DFT results

Calculations on a freestanding (111)-oriented ZrO₂ thin film 5 cation layers thick, cut from the ferroelectric orthorhombic Pca2_1 phase (polar axis ∥ c, double-sided H₂O adsorption at 3 per 46 Å² per face) with r2SCAN+rVV10 (remark: not checked against measurements) yield an average bond length d_avg of O coordinated to 3 metal atoms at the surface with positive polarization charge of 2.13 Å, an average Bader charge of O_3c on the P+ surface of -1.33 e, an average bond length d_avg of O coordinated to 4 metal atoms at the surface with positive polarization charge of 2.21 Å, an average Bader charge of O_4c on the P+ surface of -1.35 e, a mean bond length ⟨d⟩ between OH and its 1 cation neighbour on the face with positive bound charge of 2.10 Å and a mean net charge from Bader analysis of OH with 1 cation neighbour on the polarisation's positive face of -0.69 e.